{"compound": "4H-SiC", "space_group": "No. 186", "system": "Cr incorporated on the Si sublattice, 4H polytype, charge -2, spin 2, on the quasi-cubic site of Si, about C3v symmetry, nucleus: C with 3 Si at 1.81 to 1.83 Å and 1 Cr at 2.07 Å, 2.07 Å from the atom with the most spin, mean of 3 alike", "method": "PBEsol on HSE06 geometries", "isotropic HFCC for ¹³C [MHz]": -7.82, "dipolar part of the ¹³C hyperfine interaction, (A∥ − A_iso)/2 [MHz]": -0.78, "∫(ρ↑ − ρ↓) dV over the atom's Voronoi cell [electrons]": 0.043}
{"compound": "C", "space_group": "Fd-3m", "system": "Cl on C's site, charge -1, spin 1, about C2v symmetry, nucleus: C with 4 C at 1.53 to 1.54 Å, 3.72 Å from the atom with the most spin, mean of 4 alike", "method": "PBEsol on HSE06 geometries", "isotropic HFCC for ¹³C [MHz]": 8.73, "dipolar part of the ¹³C hyperfine interaction, (A∥ − A_iso)/2 [MHz]": 0.56, "∫(ρ↑ − ρ↓) dV over the atom's Voronoi cell [electrons]": 0.011}